First-principles data

Within rev-vdW-DF2, the reaction Mo((CH3)3CN)2(N(CH3)2)2* → Mo(CH3C(CH2)(CH3)N)((CH3)3CN)(N(CH3)2)2* + H* on Mo(110) precovered with 11.4 Si per nm² (1.75 nm² cell) (remark: this method missed its lab check on clean surfaces' barriers; the surface itself rearranges) is found to have an activation barrier from the adsorbed reactant of 1.44 eV. Cu/1T-HfSe2 monolayer with one upper-face Se monovacancy (one Cu atom, no substrate) (where it lands from below) was studied in r2SCAN+rVV10, where its Bader charge of Cu equals -0.35 e, its shortest Cu-Se distance equals 2.38 Å and its shortest Cu-Hf distance equals 2.58 Å. Within r2SCAN+rVV10//rev-vdW-DF2, PH3 adsorbed on Si-terminated MnP-type RhSi(011) (axes b < a < c) (remark: the same calculation in rev-vdW-DF2 missed its lab check on binding energies) is found to have a harmonic free energy of adsorption at 10 Pa (200 °C) of -0.03 eV, a harmonic free energy of adsorption at 10 Pa (300 °C) of 0.21 eV and a harmonic free energy of adsorption at 10 Pa (400 °C) of 0.44 eV. The reaction O-H* + AlHMe2 → O-AlMe2* + H2 (first ligand exchange) on α-cristobalite SiO2(101) surface with 4.9 single silanol groups/nm² (1.63 nm² cell) was studied in r2SCAN+rVV10 (remark: this method missed its lab check on barriers), where its activation barrier (from the adsorbed state) equals 0.60 eV, its transition-state energy (relative to the separated reactants) equals -0.76 eV and its reverse barrier (from the adsorbed products) equals 1.49 eV. Within transition-state theory on r2SCAN+rVV10, the reaction Al(CH3)3(g) + H* → Al(CH3)2* + CH4(g) (exchange with a surface group; the molecule's C atom bonds to the surface group's H atom, and the rest of the molecule stays on the surface) at a surface Ga atom on GaN(0001):H (H on three top atoms in four, 1.05 nm² cell) (remark: not checked against measurements; other bonds change too) is found to have a log10 of the rate of crossing the barrier in s⁻¹ (from the gas at 1 Torr, per free site, 700 °C) of -2.9, a log10 of the rate of crossing the barrier in s⁻¹ (from the gas at 1 Torr, per free site, 900 °C) of -2.4 and a log10 of the rate of crossing the barrier in s⁻¹ (from the gas at 1 Torr, per free site, 1100 °C) of -2.1. the second transition state in the aqueous cleavage of the Si-O bond of Si(C2H5)(OH)2-OSiH3 (a cluster model of a low-k film or a silane's monolayer) by water (helped by H3PO4) (3 further explicit waters, etchant at 1 mol/L, associative path; at this point: Si-O breaks and 2 H transfers) was studied in B3LYP-D4/C-PCM, where its Si-O distance (bond to the leaving group) equals 1.971 Å and its magnitude of the imaginary frequency equals 299 cm-1. tetragonal (P42/nmc) Hf0.5Zr0.5O2 with Y on 12.5% of the cation sites and compensating vacancies on 3.12% of the O sites (clamped to the polar phase's (111) plane at +2% biaxial strain, in its own lowest orientation, one quasi-random Hf14Zr14Y4O62 cell) was studied in r2SCAN (remark: the same calculation in r2SCAN+rVV10 missed its lab check; the tetragonal cell is distorted, and is tetragonal only on average), where its mean static permittivity (at fixed strain) equals 29.8, its static permittivity normal to the film (at fixed strain, with its fourfold axis at about 55° to the film's normal) equals 24.2, its lowest principal static permittivity (at fixed strain) equals 22.3, its middle principal static permittivity (at fixed strain) equals 28.5 and its highest principal static permittivity (at fixed strain) equals 38.8. The reaction Ge2H6(g) + H* → GeH3* + GeH4(g) (exchange with a surface group; the molecule's Ge atom gives one of its own H atoms to the leaving group, and takes the surface's) at a surface Si atom on biaxially strained H-covered Si(001)-(2×1), ε = +1.5% (2.44 nm² cell) was studied in HSE06-D3(BJ)//r2SCAN+rVV10 (remark: not checked against measurements), where its adsorption energy before reaction (negative if bound) equals -0.56 eV, its reaction energy (from the separated reactants to the separated products) equals -0.26 eV, its reaction energy (from the separated reactants to the adsorbed products, before desorption) equals -0.59 eV and its desorption energy of the gaseous product equals 0.33 eV. Within DD-PBE0 on HSE06 geometries, a vacancy of Hf next to a vacancy of O in monoclinic HfO2 [P21/c] (charge -3, spin 1/2, on the O site with 3 Hf at a mean 2.08 Å, about C1 symmetry, nucleus: O with 4 Hf at 2.12 to 2.26 Å, 4.88 Å from the atom with the most spin) (remark: the sign means little, as η is near 1) is found to have a quadrupole coupling eQVzz/h of ¹⁷O of -0.80 MHz. An O atom (bonded to 2 In and 2 Zn; 3.19 Å from the defect) at an O vacancy holding one H (charge -1; as H on metal; the missing O was bonded to 1 In and 3 Zn; nearest metals Zn at 1.5 Å, Zn at 2.0 Å, Zn at 2.1 Å, In at 2.1 Å and In at 3.5 Å) in non-crystalline In-Zn oxide of metal composition In:Zn = 1:3 was studied in r2SCAN (remark: such values missed their lab check; a learned potential made the glass; it may ionize in a larger cell; metals trap two of the electrons, and in HSE06 such forms are almost never as stable as charge +1), where its quadrupole coupling C_Q of ¹⁷O equals 2.91 MHz and its field-gradient asymmetry η equals 0.81. Within PBEsol on rescaled r2SCAN geometries, a free-standing 2.2 nm thick (111) film of Rh [Fm-3m] (10 atomic layers) (remark: this method missed its lab check on elements' work functions) is found to have a work function of 5.27 eV. Within r2SCAN+rVV10, monoclinic (P21/c) ZrO2 (stress-free) is found to have a mean static permittivity (at fixed strain) of 19.8, a lowest principal static permittivity (at fixed strain) of 16.1, a middle principal static permittivity (at fixed strain) of 20.7 and a highest principal static permittivity (at fixed strain) of 22.5. Within optB88-vdW//rev-vdW-DF2, the reaction SiH2CH3* → CH3* + SiH2* on Si-terminated hexagonal MoSi2(10-11) (remark: not checked against measurements) is found to have a reaction energy (each species adsorbed separately) of -0.04 eV. Li1 Tl1 [Pm-3m, No. 221] was studied in RPBE + Boltzmann transport with electron-phonon scattering (remark: the same calculation in r2SCAN missed its lab check on Hall coefficients for a constant mean free path; may not be converged; the phonons aren't converged), where its ordinary weak-field Hall coefficient at 295 K (negative if electron-like) equals -0.060 ×10⁻¹⁰ m³/C and its phonon-limited Hall mobility at 295 K equals 0.47 cm²/(V s). Within LAK + Landauer transport, the Σ7 (321)[-111] symmetric tilt grain boundary in bcc W (remark: the same calculation in r2SCAN missed its lab check) is found to have a specific resistance of 1.36 fΩ m², a mean electron reflection probability of 49.7 % and a Landauer conductance per area of 0.3647 ×10¹⁵ S/m². An O atom (bonded to 2 Ga and 1 Zn; 3.11 Å from the defect) at an O vacancy (charge +2; the missing O was bonded to 3 Ga and 1 Zn; nearest metals Ga at 2.1 Å, Ga at 2.3 Å, Ga at 2.8 Å, Zn at 2.9 Å and Ga at 3.1 Å) in non-crystalline Ga-Zn oxide of metal composition Ga:Zn = 5:1 was studied in LAK on r2SCAN geometries (remark: such values missed their lab check; a learned potential made the glass; includes a lasting rearrangement of the glass; the sign means little, as η is near 1), where its quadrupole coupling C_Q of ¹⁷O equals -5.88 MHz. Within a mean-field microkinetic model on rev-vdW-DF2 (worse than guessing on published processes), thermal ALD of Ru on Ru(0001) from Ru(PhEt)(chd), then O2 (doses: 10 Pa for 2 s then 100 Pa for 10 s, with 5 s purges, PhEt: ethylbenzene, chd: 1,3-cyclohexadiene) (remark: this model missed its lab check; the model has no sink for the precursor's carbon, so any that stays limits growth; no growth of Ru, with solid RuO2 favoured; that may be false, as this functional puts deposition too far uphill) is found to have a net Ru growth per cycle (100 °C) of 0.00 atoms/nm² and a net Ru growth per cycle (200 °C) of 0.00 atoms/nm². Within transition-state theory on ωB97M-V//r2SCAN+rVV10, the reaction O-H* + SiMe2(NMe2)2 → O-SiMe2(NMe2)* + HNMe2 (SiMe2(NMe2)2 = bis(dimethylamino)dimethylsilane) on β-Si3N4(0001) with 6.0 OH and 6.0 NH per nm² (1.50 nm² cell, gas at 10 Pa) (remark: r2SCAN+rVV10 missed its lab check on sticking probabilities; a lower path may exist; the slab has a lower form) is found to have a log10 of the net rate per site in s⁻¹, ignoring competing reactions (150 °C) of -1.0, a log10 of the net rate per site in s⁻¹, ignoring competing reactions (250 °C) of -1.4, a log10 of the net rate per site in s⁻¹, ignoring competing reactions (350 °C) of -1.6 and a log10 of the net rate per site in s⁻¹, ignoring competing reactions (450 °C) of -1.7. Within r2SCAN, Si3Ge (P-4m2) with As on 6.25% of the Ge sites (7.5×10²⁰ cm⁻³) (ordered alloy, periodic array of neutral dopants, at the undoped r2SCAN lattice) (remark: not checked against measurements; rough, as the carriers share unlike valleys) is found to have a mean linear lattice strain if the cell were freed of -0.060 %, a lattice strain along c if the cell were freed of 0.027 %, a lattice strain perpendicular to c if the cell were freed of -0.104 %, a linear lattice strain per dopant density of -0.80 Å³ and a calculated change in the band gap from the dopants' lattice strain alone of -0.011 eV. Within r2SCAN+rVV10//rev-vdW-DF2, CO2* on Si-terminated NbSi2(10-12) (remark: the same calculation in rev-vdW-DF2 missed its lab check on binding energies; the surface itself rearranges; some starts fell apart, so it may be short-lived) is found to have a harmonic free energy of adsorption at 10 Pa (200 °C) of 0.49 eV, a harmonic free energy of adsorption at 10 Pa (300 °C) of 0.73 eV and a harmonic free energy of adsorption at 10 Pa (400 °C) of 0.96 eV. the gas-phase ion-pair formation e⁻ + (CF3)2C=CH2 → CF3CCH2⁻ + CF3⁺ + e⁻ (parent molecule: hexafluoroisobutene) was studied in CCSD(T)//ωB97X-D3(BJ) (remark: not checked against measurements), where its thermochemical threshold energy at 0 K equals 11.70 eV. Within PBEsol, a cluster of 5 Ag atoms on the clean β-Mo2N(001) surface (lowest form found, unreacted with the surface) (remark: the same calculation in r2SCAN+rVV10 missed its lab check) is found to have a binding energy per atom against isolated adatoms (positive if bound) of 0.13 eV, an energy to detach one atom as an isolated adatom of 0.49 eV, an energy per atom relative to the bulk metal of 0.06 eV and a binding energy per atom against free atoms (positive if bound) of 3.03 eV. Within r2SCAN+rVV10, fluorinated ZnO(10-10) (wurtzite, rearranged, with F) following O → 2 F substitution at 4.5 sites/nm² (1.34 nm² cell) (remark: a rebuilt layer, which a real surface needn't reach; from a provisional projection) is found to have a mean ICOHP of the intact back bonds to F, O before the modification (surface Zn bonded to 1 F of the added atoms) of -1.95 eV and a mean ICOHP of the intact back bonds to F, O after the modification (surface Zn bonded to 1 F of the added atoms) of -2.00 eV. Within ωB97X-D3(BJ), gaseous SiMe3(OiPr) (name: isopropoxytrimethylsilane) is found to have a largest C-Si-O angle of 110 degrees. Within scalar-relativistic r2SCAN, an isolated system of one neutral aluminum atom and one neutral iridium atom (lowest electronic state found) is found to have a highest occupied orbital energy (2 Å apart) of -4.97 eV. Mn substituting for Cu at the (112)[1-10] symmetric tilt grain boundary in θ-CuAl2 (substituting on the most open Cu site, one solute atom per 0.83 nm²) was studied in r2SCAN (remark: not checked against measurements), where its segregation energy from a substitutional site in bulk CuAl2 (negative if bound) equals -0.28 eV. An O atom (bonded to 2 In, 1 Ga and 1 Zn; 2.67 Å from the defect) at interstitial H (charge -1; as H on metal; nearest metals Zn at 1.7 Å, Zn at 1.8 Å, In at 2.2 Å, Zn at 2.5 Å and In at 3.2 Å) in InGaZnO4 in the amorphous phase was studied in r2SCAN (remark: such values missed their lab check; a learned potential made the glass; usually not the lowest form at this charge), where its quadrupole coupling C_Q of ¹⁷O equals 1.60 MHz and its field-gradient asymmetry η equals 0.23. Within binary-encounter-Bethe (BEB) theory on Hartree-Fock orbitals with an ωB97M-V threshold, gaseous In(NMe2)3 (name: tris(dimethylamido)indium) (remark: not checked against measurements) is found to have a peak total electron-impact ionization cross section of 27.8 Å² and an electron energy at the peak of the ionization cross section of 76 eV. A Ga atom (bonded to 4 O; 2.92 Å from the defect) at interstitial H (charge -1; as H on metal; nearest metals In at 1.8 Å, In at 2.1 Å, Ga at 2.9 Å, In at 3.0 Å and Ga at 3.4 Å) in amorphous indium gallium zinc oxide with an atomic ratio of In:Ga:Zn = 2:3:1 was studied in LAK on r2SCAN geometries (remark: such values missed their lab check; a learned potential made the glass; usually not the lowest form at this charge), where its quadrupole coupling C_Q of ⁷¹Ga equals 12.3 MHz. Within ωB97M-V/SMD//B3LYP-D4, the second transition state in the aqueous oxidation of the Si-Si bond of SiH2-SiH2 in the ring SiH2(SiH2)4 (a cluster model of amorphous silicon) by HO2⁻ (3 further explicit waters, etchant at 1 mol/L, multistep oxidation; at this point: Si-O forms, Si-Si breaks, O-O breaks and H transfer) is found to have a Si-Si Wiberg bond order (bond to the leaving group) of 0.71, an intrinsic atomic orbital charge on the central Si of 0.58 e and an intrinsic atomic orbital charge on the leaving Si of 0.16 e. CCC* on Al-terminated RuAl(100) was studied in rev-vdW-DF2, where its shortest bond from adsorbate C to surface Al equals 1.96 Å and its longest C-C bond length within the adsorbate equals 1.36 Å. Within rev-vdW-DF2, gaseous Al(iPr-guan)3 (from the crystal with space group P-1, 2 formula units per primitive cell, hypothetical packing copied from the In analogue) is found to have a dipole moment of 0.03 D, a lowest harmonic wavenumber of 49 cm-1 and a mean Al-N bond length of 2.036 Å.